DFT results

With r2SCAN+rVV10, we obtain for the reaction P-O + H2O → P-OH + H-O of one molecule with one P-O bond in Si28B6P4O75 glass (a borophosphosilicate with Si, B and P in the atomic proportions 14:3:2) (one 1.58 Å bond screened for low product energy, nearest neighbours 4 O for the attacked P and 1 P plus 1 Si for the leaving O, whose bond angle is 122°) (remark: the glass is a bond-switching model) a zero-point correction to the energy of the molecule beside the bond before it reacts (relative to the free gas and the empty glass) of 0.08 eV.
With a collision-limit estimate on ωB97M-V//PBE0-D3(BJ), we obtain for the gas-phase reaction GeHI3 → GeI3 + H (remark: not checked against measurements) a log10 of an upper bound on the high-pressure rate constant in s⁻¹ (200 °C) of -15.3, a log10 of an upper bound on the high-pressure rate constant in s⁻¹ (300 °C) of -9.7 and a log10 of an upper bound on the high-pressure rate constant in s⁻¹ (400 °C) of -5.7.